Computed values

At the revPBE+D3(BJ) level, monoclinic Ga5AlP6 (010) (Cm, No. 8) (11.7 Å slab) shows an ionization energy of 5.38 eV. According to DFT (PBE), the (11-20) surface of CuPt-ordered Ga2PAs (R3m) (4.0 Å film) has an ionization energy of 5.40 eV. According to DFT (LDA), a 2D form of orthorhombic MgCl2 (Pmma, No. 51) (N = 3 layers) has an ionization energy of 7.73 eV. According to r2SCAN+rVV10, a 2D form of trigonal GaTlSeTe (P3m1, No. 156) (N = 2 layers) (remark: doubtful) has an ionization energy of 6.01 eV.